DFT results

Crystal  Space group  Functional  DOS near E_F (about ±0.2 eV) [states/eV per atom]
PdLi3  Pm-3m, no. 221  r2SCAN+rVV10  0.302